Task: estimate the r²SCAN result for Nb on AlGaSb2(001).
Answer: energy per unit interface area 0.494 J m⁻²